DFT results

* MgB2O4 (I4/m): B3LYP calculated Eg 6.57 eV
* Fe₂PtPd₃Ni₂ (No. 47): vdW-DF-C09 calculated Eg 0.00 eV
* Ge₂O₃ (No. 148): EV93 CBM effective mass 1.45 m_0
* VAu₃ (No. 221): vdW-DF-C09 (remark: doubtful) isotropic shear modulus μ (Hill approximation) 30.44 GPa, modulus of elasticity (Hill average) 85.85 GPa, polycrystalline Poisson's ratio ν (Hill average) 0.410, aggregate compressional wave velocity VP 3.561 km s⁻¹, polycrystalline transverse sound velocity 1.390 km s⁻¹, θD from elastic constants 182.8 K